Computed values

At the HSE06 on r2SCAN geometries level, a Zn atom (bonded to 3 O; to 4 O without the defect; 2.55 Å from the defect) at an O vacancy holding two H (charge +2; as one H on metal and a hydroxyl; the missing O was bonded to 2 Ga and 1 Zn; nearest metals Ga at 1.8 Å, Ga at 1.9 Å, Zn at 2.5 Å, Zn at 3.9 Å and Ga at 3.9 Å) in amorphous InGaZnO4 (remark: such values missed their lab check; a learned potential made the glass) shows a ⁶⁷Zn quadrupole coupling constant (C_Q) of -54.1 MHz.